DFT results

| Crystal | System | Method | Remark | Reacting H–Cl bond distance at the saddle point [Å] | Reacting Mo–O bond distance at the saddle point [Å] | Reacting O–H bond distance at the saddle point [Å] | Reacting Mo–Cl bond distance at the saddle point [Å] |
|---|---|---|---|---|---|---|---|
| a-TiO₂ (4.1 OH/nm²) | reaction O-H* + MoCl5 → O-MoCl4* + HCl at a full inhibitor layer of bis(dimethylamino)dimethylsilane (bound by SiMe2(NMe2)2 + H* → SiC4H12N* + C2H7N; 2.0 per nm²), A = 1.46 nm² per cell | r²SCAN+rVV10 | one patch of a glass that a learned potential made | 1.46 | 1.89 | 1.30 | 2.88 |
| a-SiO₂ (4.1 OH/nm²) | reaction O-H* + MoO2Cl2 → O-MoO2Cl* + HCl at a full inhibitor layer of bis(dimethylamino)dimethylsilane (bound by SiMe2(NMe2)2 + H* → SiC4H12N* + C2H7N; 2.1 per nm²), less one molecule per cell,, A = 1.45 nm² per cell | r²SCAN+rVV10 | an unconfirmed saddle; one patch of a glass that a learned potential made; the reference layer relaxed to a lower form; the slab has a lower form | 1.53 | 2.04 | 1.22 | 3.26 |